Calculated properties

amorphous HfO2 surface bearing 6.7 OH groups per nm², reaction C6H9* + H* → BuCCH at a full inhibitor layer of 1-hexyne (bound by BuCCH + OH* → C6H9* + H2O; 5.0 per nm²), A = 1.19 nm² per cell; transition-state theory on rev-vdW-DF2//r²SCAN+rVV10 (remark: r2SCAN+rVV10 missed its lab check on layers' densities and losses; one patch of a glass that a learned potential made; the reference surface relaxed to a lower form); activation energy of the forward reaction from the local Arrhenius slope at 250 °C 0.50 eV; log10 of the forward reaction rate constant in s⁻¹, T = 250 °C 8.8; log k_b (base 10, backward reaction, s⁻¹) at 250 °C 6.1
amorphous Al2O3 surface bearing 7.2 OH groups per nm², reaction C2H5S* + H* → EtSH at a full inhibitor layer of ethanethiol (bound by EtSH + OH* → C2H5S* + H2O; 4.5 per nm²), A = 1.11 nm² per cell; transition-state theory on rev-vdW-DF2//r²SCAN+rVV10 (remark: r2SCAN+rVV10 missed its lab check on layers' densities and losses; an unconfirmed saddle; one patch of a glass that a learned potential made; the slab has a lower form; with estimated vibrations); activation energy of the forward reaction from the local Arrhenius slope at 250 °C 0.90 eV; log10 of the forward reaction rate constant in s⁻¹, T = 250 °C 4.8; log k_b (base 10, backward reaction, s⁻¹) at 250 °C 12.3